Simulation summary

When AlHI2(ads) on Al-terminated CuAl2(001), θ phase is calculated with RPBE//rev-vdW-DF2 (remark: the same calculation in rev-vdW-DF2 missed its lab check), the surface binding energy of the adsorbate, Eb (negative if bound) is -1.26 eV and the E_f [reference phases: Al(s), HI(g), H2(g)] is -2.70 eV.
When CH3CH(CH3)CH3_ads on ruthenium (10-11) is calculated with RPBE//rev-vdW-DF2 (remark: the same calculation in rev-vdW-DF2 missed its lab check), the surface binding energy of the adsorbate, Eb (negative if bound) is 0.23 eV and the formation energy relative to CH4(g) and H2(g) is 2.60 eV.
We ran RPBE-D3//r2SCAN+rVV10 on CF2 adsorbed on amorphous SiO2 with 4.1 F per nm² (molecular adsorption, coverage 0.69 nm⁻²) (remark: not checked against measurements; one small patch, and a learned potential made the glass; the surface is metastable, as it has a lower form; at best metastable, as a reacted form is lower in r2SCAN+rVV10) and found that its adsorption energy, negative when adsorption is favourable is -0.19 eV.
We ran RPBE-D3//r2SCAN+rVV10 on MeNH2 adsorbed on Si(100)-(2×1), with one Cl on each dimer atom (molecular adsorption, coverage 0.85 nm⁻²) (remark: not checked against measurements) and found that its adsorption energy, negative when adsorption is favourable is -0.15 eV.
We ran HSE06-D3//r2SCAN+rVV10 on O2 adsorbate on a clean In0.5Ga0.5As(110) substrate (molecular adsorption, coverage 0.69 nm⁻²) (remark: the same calculation in r2SCAN+rVV10 missed its lab check; the alloy is an ordered stand-in; a bond of the surface opens) and found that its adsorption energy, negative when adsorption is favourable is -0.74 eV.
We ran rev-vdW-DF2 on N2 adsorbed on Si-terminated Mo5Si3(110) (remark: this method missed its lab check) and found that its surface binding energy of the adsorbate, Eb (negative if bound) is -0.49 eV and its formation energy relative to NH3(g) and H2(g) is 1.20 eV.
We ran rev-vdW-DF2//r2SCAN+rVV10 on NbCl5 adsorbed on amorphous HfO2 with 6.7 OH per nm² (coverage 0.84 per nm², intact) (remark: not checked against measurements; one small patch, and a learned potential made the glass; a bond of the surface opens) and found that its adsorption energy, negative when adsorption is favourable is -2.09 eV.
We ran rev-vdW-DF2//r2SCAN+rVV10 on HNMe2 adsorbed on bare GaN(10-10) (coverage 1.01 per nm², intact) (remark: not checked against measurements) and found that its adsorption energy, negative when adsorption is favourable is -1.83 eV.
When SiH3Br adsorbed on the (110) facet of Mo3Si with Si as the terminating layer is calculated with rev-vdW-DF2 (remark: this method missed its lab check; some starts fell apart, so it may be short-lived), the surface binding energy of the adsorbate, Eb (negative if bound) is -1.63 eV and the formation energy (gas-phase references: SiH4, HBr, H2) is -2.37 eV.
When aniline adsorbed on β-Si3N4(0001) with 6.0 NH2 and 6.0 NH per nm² (molecular adsorption, coverage 0.67 nm⁻²) is calculated with ωB97M-V//r2SCAN+rVV10 (remark: not checked against measurements), the adsorption energy, negative when adsorption is favourable is -0.67 eV.
We ran RPA+rSE@PBEsol//r2SCAN+rVV10 on hydroxylated α-Al2O3(0001) (15.3 bridging OH per nm²) with adsorbed H2S (molecular adsorption, coverage 0.73 nm⁻²) (remark: not checked against measurements) and found that its adsorption energy, negative when adsorption is favourable is -0.37 eV.
We ran r2SCAN+rVV10 on CO on hydroxyl-covered β-Ga2O3(010), terminal OH density 5.8 nm⁻², bridging OH density 5.8 nm⁻² (molecular adsorption, coverage 0.73 nm⁻²) (remark: not checked against measurements) and found that its adsorption energy, negative when adsorption is favourable is -0.34 eV.
When CH3CH(CH3)OH_ads on copper (111) is calculated with optB88-vdW//rev-vdW-DF2 (remark: the same calculation in rev-vdW-DF2 missed its lab check), the surface binding energy of the adsorbate, Eb (negative if bound) is -0.62 eV and the formation energy (gas-phase references: CH4, H2O, H2) is 1.50 eV.
We ran rev-vdW-DF2 on benzene adsorbed on bare Mo(110) (molecular adsorption, coverage 0.89 nm⁻²) (remark: the same calculation in r2SCAN+rVV10 missed its lab check) and found that its adsorption energy, negative when adsorption is favourable is -2.52 eV.
We ran rev-vdW-DF2 on H2O(ads) on O-precovered Ir(111) with an O areal density of 9.7 × 10^14 cm⁻² (surface cell area 1.03 nm²) (remark: this method missed its lab check on clean surfaces; the layer rearranges into a higher form than its reference, and a lower one may exist; the search may have missed a lower arrangement of the layer) and found that its surface binding energy of the adsorbate, Eb (negative if bound) is -0.32 eV and its ΔE_ads relative to the clean surface (positive = weaker adsorption) is 0.21 eV.
When Si2H6 adsorbate on TiN(111) capped with a saturated NH layer in place of the next N layer (molecular adsorption, coverage 1.08 nm⁻²) is calculated with vdW-DF2 (remark: not checked against measurements; an idealized termination), the adsorption energy, negative when adsorption is favourable is -0.31 eV.